First-principles data

compound; system; theory; remark; quadrupole coupling C_Q of ¹⁷O [MHz]; field-gradient asymmetry η
a-In–Ga–Zn–O with cation ratio In:Ga:Zn = 10:1:1; "O atom (bonded to 2 In, 1 Ga and 1 Zn; 3.38 Å from the defect) at interstitial H (charge -1; as H on metal; nearest metals Zn at 1.8 Å, In at 2.0 Å, In at 2.1 Å, Zn at 3.2 Å and In at 3.3 Å)"; DFT (r2SCAN); "such values missed their lab check; a learned potential made the glass; usually not the lowest form at this charge"; 2.81; 0.42